Simulation summary

A P dopant on a S site (site 2 of 2) in monoclinic Cu2 Hg1 S3 Sn1 Te1 (Cm) (1 in 12) was studied in PBEsol, where its ΔE_sub equals 0.81 eV.
A Zn dopant on an Al site in tetragonal Al1 Au2 Pd2 (I4/mmm) (1 in 5) was studied in SOGGA, where its ΔE_sub equals 0.82 eV.